First-principles data

Within r2SCAN+rVV10+SOC, PdPtGeSi (space group Pm) (under 5 GPa pressure) is found to have a N(EF) of 0.243 states/eV per atom.
Within GGA-PBE, ordered In0.8Al0.2P0.8As0.2 (space group Cm) is found to have a volume of 25.8 A^3/atom.
Within GGA-PBE, Nb2Cu3Ag (space group R-3m) is found to have a volume of 15.0 A^3/atom.
Within PBE+D3(BJ), δ-gallium selenide ((0001) in-plane biaxial strain of -1.2%) is found to have a strain energy of 2.523 meV atom⁻¹ and an average in-plane stress (tensile positive) of -1.403 GPa.